DFT results

[r2SCAN+rVV10] TaNiS5 in Cmcm, at T = 600 K (remark: metallic, and in good metals electrons carry most of the heat; the lattice part leaves out scattering by electrons, so may be too high): lattice thermal conductivity (κl) along [100] = 11 W/(m·K), phonon thermal conductivity along b = 1.3 W/(m·K), c-axis phonon thermal conductivity kph = 5.3 W/(m·K)
[r2SCAN+rVV10] francisite-type BiCu3O2(SeO3)2I, at T = 300 K: lattice thermal conductivity (κl) along [100] = 2.3 W/(m·K), phonon thermal conductivity along b = 2.6 W/(m·K), c-axis phonon thermal conductivity kph = 1.1 W/(m·K)
[r2SCAN+rVV10] Sr3SeS2 in P-3m1, at T = 300 K: lattice thermal conductivity (κl) along [100] = 7.9 W/(m·K), phonon thermal conductivity along b = 7.9 W/(m·K), c-axis phonon thermal conductivity kph = 7.8 W/(m·K)
[r2SCAN+rVV10] Bi2OS2 in P4/nmm, at T = 300 K: phonon thermal conductivity (κph) = 2.9 W/(m·K), monoisotopic lattice thermal conductivity = 2.9 W/(m·K), κL at 100 nm grain size = 2.4 W/(m·K), thermal diffusivity due to phonons = 1.6 mm²/s, constant-volume heat capacity = 1.76 MJ/(m³ K), heat-capacity-weighted anharmonic linewidth-to-frequency ratio in percent = 5.0